DFT results

hybrid DFT (HSE06) run on Ti2Si5C7 (R3m, #160) finished: volume = 11 Å³ per atom
DFT-LDA run on Na2TlAsSe4 (I-42m, #121) finished: volume = 27 Å³ per atom
rSCAN run on Hg2PdCu3 (P-3m1) finished: density of states within about 0.4 eV of the Fermi level = 0.298 states/eV per atom
vdW-DF2 run on MgCu4Sn-type MgLaNi4 finished: volume = 16 Å³ per atom
r²SCAN+D3(BJ)-ATM run on Ca2ThS4 (Cmmm, #65) (remark: without LO-TO splitting) finished: highest zone-center phonon frequency = 288 cm⁻¹
DFT-LDA run on MoPdNi2Ge2 (P4mm) finished: density of states within about 0.2 eV of the Fermi level = 0.843 states/eV per atom
DFT (r2SCAN) run on RuSi (Pnma, #62), fixed PtSi cell finished: lowest optical phonon at the zone centre (negative if imaginary) = 107.8 cm⁻¹
r²SCAN+rVV10 run on BaSrC2O6 (P21/m, #11) (remark: doubtful) finished: hole mass (harmonic mean over directions) = 2.876 m_e